Q: What does PBEsol give for ilmenite-type ZnTiO3 [R-3]?
A: The volume is 10.3 Å³/atom.

Task: estimate the PBEsol+SOC result for CoZn [Pmmn].
Answer: density of states within about 0.2 eV of the Fermi level 0.686 states/eV per atom, largest spin moment on one atom 1.277 μB and largest orbital moment on one atom, in size 0.072 μB

Task: estimate the SevenNet-l3i5 (machine-learned potential) result for Cs5AuO2Te [P4/mmm, tetragonal].
Answer: shear modulus (Hill average) 5.70 GPa, Young's modulus (Hill average) 15.31 GPa, elastic constant C11 27.24 GPa, elastic constant C12 7.70 GPa, elastic constant C13 10.70 GPa and elastic constant C33 34.15 GPa

Task: estimate the mBEEF result for FeMoB2 [Amm2, orthorhombic].
Answer: volume 9.2 Å³/atom

Task: estimate the optB88-vdW result for Cr3Co [Pm-3n, cubic].
Answer: net magnetic moment 0.34 μB/atom

Q: What does HSE06 give for Li3BiO4 [P2/c]?
A: The mean electron effective mass is 0.53 m_e.

Task: estimate the PBEsol result for Sc2SnSb [Cmcm].
Answer: lowest optical phonon at the zone centre (negative if imaginary) 37.24 cm⁻¹

Q: What does HSE06 give for HfPb [Cmcm]?
A: The bulk modulus is 96 GPa.

Task: estimate the PBEsol result for monoclinic cobalt monogermanide.
Answer: density of states within about 0.2 eV of the Fermi level 0.571 states/eV per atom

Task: estimate the AM05 result for La3SnN2 [I4/mmm, tetragonal].
Answer: volume 24.3 Å³/atom

Task: estimate the RS-DDH result for KTlMnSnI6 [R3] (on the lattice of TlAgMnSnI6).
Answer: net magnetic moment 0.50 μB/atom

Task: estimate the EV93 result for ordered GaSe0.75S0.25 [P63mc, hexagonal] ([1-100] axis strained uniaxially by -1.2%).
Answer: mean electron effective mass 0.49 m_e